α-Ga2O3 in R-3c, As on O's site, charge +5, As relaxed off the site, like an interstitial beside a vacancy, no free-carrier scattering, 1e20 defects/cm³; PBEsol (partly with r2SCAN force constants) + T-matrix and Boltzmann transport (remark: the same calculation in r2SCAN missed its lab check on dopants that give free carriers; the defect's scattering is probably a little low); κ<sub>lat</sub> perpendicular to c at 300 K: 8.05 W/(m K); lattice thermal conductivity along the c axis at 300 K: 9.15 W/(m K)
4H-SiC, Ag dopant on a Si site (Ag<sub>Si</sub>), 4H polytype, hexagonal (h) Si site, charge -1, 2 unpaired electrons, no free-carrier scattering, averaged over directions; r2SCAN + T-matrix and Boltzmann transport (remark: this method missed its lab check on dopants that give free carriers; the defect's scattering is probably a little low; leaves out scattering by the defect's spin or reorientation; may not be converged in the phonon mesh; rough, as its electronic state depends on the k-points; the force constants are rough; sensitive to a small gap between the defect's levels); κ<sub>lat</sub>(300 K) at a defect concentration of 1×10¹⁷ cm⁻³: 423 W/(m K); κ<sub>lat</sub>(300 K) at a defect concentration of 1×10¹⁸ cm⁻³: 385 W/(m K); phonon contribution to the thermal conductivity at 300 K with 1 × 10¹⁹ defects per cm³: 264 W/(m K); phonon thermal conductivity at 300 K and a defect density of 1 × 10²⁰ cm⁻³: 110 W/(m K)